According to r2SCAN meta-GGA, Y₃MgAgAu₂Cd₂ (space group Amm2) has a density of states at the Fermi level with spin-orbit coupling of 0.63 per eV per atom.
At the r2SCAN meta-GGA level, AgRhNpO₆ (space group P3̄1c) shows a density of states at the Fermi level with spin-orbit coupling of 0.41 per eV per atom.
According to r2SCAN+rVV10, CaLa₂CBi (space group P4/mmm) has a density of states at the Fermi level with spin-orbit coupling of 0.48 per eV per atom.
At the r2SCAN meta-GGA level, Nb12AuAl3 (space group Pmmm) shows a density of states at the Fermi level with spin-orbit coupling of 1.36 per eV per atom.